compound	system	theory	remark	result
otherwise H-saturated 4H-SiC(112̄0)	reaction NH3(g) → NH2* + H* (dissociative adsorption; NH2 goes to the Si atom and H to the C atom) at two bonded surface atoms (bare Si and bare C), 1.07 nm² slab cell	r2SCAN+rVV10	this method missed its lab check on barriers	activation barrier (from the adsorbed state) 0.53 eV; transition-state energy (relative to the separated reactants) -1.02 eV; reverse barrier 2.45 eV
clean Si(001) 2×1 surface terminated by two atomic layers of Ge	reaction Si2H6(g) → Si2H5* + H* (dissociative adsorption) at the two atoms of one dimer (bare Ge and bare Ge), 2.36 nm² slab cell	rev-vdW-DF2//r2SCAN+rVV10	r2SCAN+rVV10 missed its lab check on barriers	activation barrier (from the adsorbed state) 0.63 eV; transition-state energy (relative to the separated reactants) 0.15 eV; reverse barrier 1.54 eV; overall barrier (largest rise from any state to a later one) 0.63 eV
SiO₂(101) surface (α-cristobalite) bearing 4.9 OH/nm² as single silanols	reaction O-GaEt2* + H2O + H2O → O-GaEt(OH)* + C2H6 + H2O (co-reactant's ligand exchange; following O-H* + GaEt3 → O-GaEt2* + C2H6; the grafted Ga is bonded to one O and one OH of the surface), 1.63 nm² slab cell	rev-vdW-DF2//r2SCAN+rVV10	r2SCAN+rVV10 missed its lab check on barriers	activation barrier (from the adsorbed state) 1.01 eV; transition-state energy (relative to the separated reactants) -0.35 eV; reverse barrier (from the adsorbed products) 0.69 eV
Al₂O₃(0001) (α phase, bare surface)	ligand transfer O* + Hacac → O-H* + acac*, which hands acac to a top Al atom (originally bonded to 3 O), lateral cell area of 1.37 nm²	r2SCAN+rVV10	not checked against measurements; no saddle was found; the barrier from the intact adsorbed state is unknown	activation barrier (from the start of the path) 0.00 eV
Si(100)-(2×1) passivated with one Cl per dimer atom (two per dimer)	etch step (*Ge)2(*GeCl)SiCl → the surface without it + SiCl2(g) (SiCl2 leaving, with its neighbour's Cl; Ge in place of three of the site's Si neighbours), lateral cell area of 1.18 nm²	rev-vdW-DF2//r2SCAN+rVV10	r2SCAN+rVV10 missed its lab check on barriers; for the first to leave a perfect terrace	activation barrier 3.09 eV; reverse barrier (from the adsorbed products) 0.12 eV; overall barrier (largest rise from any state to a later one, desorption included) 3.50 eV
amorphous HfO2 with 6.7 OH per nm²	reaction [C4H9O3P]H* + Hf(OtBu)4 → [C4H9O3P]Hf(OtBu)3* + tBuOH (Hf(OtBu)4 = tetrakis(tert-butoxo)hafnium) at a full inhibitor layer of butylphosphonic acid (bound by BuPO3H2 + OH* → PC4H10O3* + H2O; 3.3 per nm²), less one molecule per cell,, 1.19 nm² cell	HSE06-D3(BJ)//r2SCAN+rVV10	not checked against measurements; crowded by its periodic images; one patch of a glass that a learned potential made	activation barrier (from the adsorbed state) 0.84 eV
amorphous InGaZnO₄ with 6.9×10¹⁴ OH/cm²	reaction O-H* + O-SiH2(NEt2)* → (O)2SiH2* + HNEt2 (later ligand exchange; following O-H* + SiH2(NEt2)2 → O-SiH2(NEt2)* + HNEt2; the grafted Si is bonded to one O of the surface), 1.16 nm² slab cell	ωB97M-V//r2SCAN+rVV10	r2SCAN+rVV10 missed its lab check on barriers; may be largely strain; one patch of a glass that a learned potential made	activation barrier 0.87 eV; reverse barrier (from the adsorbed products) 0.15 eV; overall barrier (largest rise from any state to a later one, desorption included) 1.65 eV
amorphous MoO₃ with an OH density of 4.1 nm⁻², as a model of native Mo oxide	reaction Ru(EtCp)(NC4H4) → C11H12NRu* + H* (by C-H scission; Ru(EtCp)(NC4H4) = (ethylcyclopentadienyl)(pyrrolyl)ruthenium), lateral cell area: 1.46 nm²	HSE06-D3(BJ)//r2SCAN+rVV10	r2SCAN+rVV10 missed its lab check on barriers; from a constrained structure, not a true saddle; its electronic state is in doubt; one patch of a glass that a learned potential made	activation barrier (from the adsorbed state) 3.55 eV; transition-state energy (relative to the separated reactants) 2.21 eV
clean Si(001)-2×1	reaction N (adatom) + Si (top layer) → N (top layer) + Si (adatom) (an adatom's exchange into the top layer), 2.36 nm² cell	rev-vdW-DF2//r2SCAN+rVV10	not checked against measurements; a bare dimer is flat rather than buckled in some state; its electronic state is in doubt	activation barrier 0.88 eV; reverse barrier 0.34 eV
clean Ge(001) 2×1	reaction NH3(g) → NH2* + H* (dissociative adsorption) at neighbouring atoms of two dimers in one row (bare Ge and bare Ge), 2.56 nm² slab cell	RPBE//r2SCAN+rVV10	r2SCAN+rVV10 missed its lab check on barriers	activation barrier (from the adsorbed state) 1.32 eV; transition-state energy (relative to the separated reactants) 0.66 eV; reverse barrier 0.81 eV
H-covered AlN(0001)-(2×2) surface with N adatoms	reaction Mg(C5H5)2(g) + H* → MgC5H5* + C5H6(g) (exchange with a surface group; the molecule's C atom bonds to the surface group's H atom, and the rest of the molecule stays on the surface) at a surface N adatom, 1.00 nm² slab cell	r2SCAN+rVV10	not checked against measurements; a higher saddle may lie on the way; the saddle covers only a later part of the step	activation barrier (from the start of the path) 1.23 eV; transition-state energy (relative to the separated reactants) 0.52 eV; reverse barrier (from the adsorbed products) 0.57 eV; overall barrier (largest rise from any state to a later one, desorption included) 1.33 eV
clean Si0.25Ge0.75(001)-2×1	reaction BH3(g) → BH2* + H* (dissociative adsorption) at the two atoms of one dimer (bare Si and bare Si), 2.51 nm² cell	HSE06-D3(BJ)//r2SCAN+rVV10	r2SCAN+rVV10 missed its lab check on barriers; one random arrangement of the alloy	activation barrier (from the adsorbed state) 0.10 eV; transition-state energy (relative to the separated reactants) -2.02 eV; reverse barrier 0.01 eV
amorphous Si3N4 with 4.3 NH2 and 4.3 NH per nm²	reaction N-H* + SiH3(nBu) → N-SiH2(nBu)* + H2 (SiH3(nBu) = butylsilane), 1.16 nm² cell	r2SCAN+rVV10	this method missed its lab check on barriers; its edge-sharing tetrahedra may be unusually reactive; one patch of a glass that a learned potential made; the slab has a lower form	activation barrier (from the adsorbed state) 1.54 eV; transition-state energy (relative to the separated reactants) 0.88 eV
hydroxylated wz-ZnO(0001) with 5.6 bridging OH per nm²	reaction O-GaMe2* + H2O → O-GaMe(OH)* + CH4 (co-reactant's ligand exchange; following O-H* + GaMe3 → O-GaMe2* + CH4; the grafted Ga is bonded to one O and one OH of the surface), 1.08 nm² slab cell	RPBE//r2SCAN+rVV10	r2SCAN+rVV10 missed its lab check on barriers; the barrier may be largely the molecule's release from another site; the polar slab has an unscreened field	activation barrier (from the adsorbed state) 1.19 eV; transition-state energy (relative to the separated reactants) 0.52 eV; reverse barrier (from the adsorbed products) 1.49 eV; overall barrier (largest rise from any state to a later one, desorption included) 1.19 eV
clean Ru(0001)	reaction InMe3 → InMe2* + Me* (dissociative adsorption), 1.01 nm² slab cell	r2SCAN+rVV10	this method missed its lab check on barriers; no saddle was found	activation barrier (from the start of the path) 0.00 eV
anatase TiO₂(001) with a terminal hydroxyl coverage of 4.7 OH/nm²	reaction OH* + EtSH → SEt* + H2O (surface group's replacement), 1.28 nm² slab cell	r2SCAN+rVV10	not checked against measurements; the barrier may be largely the molecule's release from another site	activation barrier (from the adsorbed state) 0.75 eV; transition-state energy (relative to the separated reactants) 0.07 eV; reverse barrier (from the adsorbed products) 0.20 eV; overall barrier (largest rise from any state to a later one, desorption included) 1.00 eV